First-principles data

Crystal & Symmetry & Case & Method & Result \\
\hline
MgFeRh4Al2 & P4/mmm, #123 & - & r²SCAN & lattice parameter a 4.242 Å; unit-cell edge length c 6.008 Å \\
ThRuSi3 & I4mm & Al substituting for Si (4-fold site), 1 in 15 & r²SCAN & lattice parameter a 4.224 Å; unit-cell edge length c 9.984 Å; mean dopant-site bond length (CN = 4) 2.549 Å; change in average atomic volume 0.626 % \\
TaMo3Se8 & Pm, #6 & bismuth at the molybdenum position (site 3 of 3), substituted fraction x = 1/6 & r2SCAN+rVV10 & lattice parameter a 6.741 Å; lattice parameter b 3.465 Å; unit-cell edge length c 11.79 Å; mean dopant-site bond length (CN = 6) 2.801 Å; change in average atomic volume 6.051 % \\
YSc2In3N6 & Pmm2, #25 & arsenic at the nitrogen position (site 3 of 6), substituted fraction x = 1/12 & r²SCAN & lattice parameter a 3.378 Å; lattice parameter b 4.758 Å; unit-cell edge length c 10.07 Å; mean dopant-site bond length (CN = 6) 2.593 Å; change in average atomic volume 7.306 % \\
Mo2SSe2Te & - & 2D form & r²SCAN & lattice parameter a 3.342 Å; lattice parameter b 5.770 Å; height difference Δz between the highest and lowest atoms 3.578 Å \\
SnB2O3F2 & Cm, #8 & - & r2SCAN+rVV10 & lattice parameter a 4.498 Å; lattice parameter b 7.791 Å; unit-cell edge length c 4.638 Å; ρ_calc 4.624 g/cm³; mean nearest-neighbour (NN) spacing 1.555 Å; mean bond length at the Sn site for 3-fold coordination 2.285 Å \\
1T-vanadium diselenide & P-3m1, #164 & bismuth at the selenium position, substituted fraction x = 1/18 & r2SCAN+D3(BJ) & lattice parameter a 3.434 Å; mean dopant-site bond length (CN = 3) 2.952 Å \\
LiNbO3-type zinc metagermanate & R3c, #161 & phosphorus at the oxygen position, substituted fraction x = 1/24 & HSE & lattice parameter a 5.084 Å; unit-cell edge length c 13.27 Å; mean dopant-site bond length (CN = 3) 2.197 Å; change in average atomic volume 4.446 % \\